{"compound": "Ti3PdAl4", "space_group": "P4/mmm", "method": "r2SCAN, from the Fermi surface", "⟨ħω_p⟩ [eV]": 3.93}
{"compound": "Nb3W", "space_group": "Fm-3m", "system": "(210) surface", "method": "r2SCAN meta-GGA", "E_surf [J/m^2]": 2.8}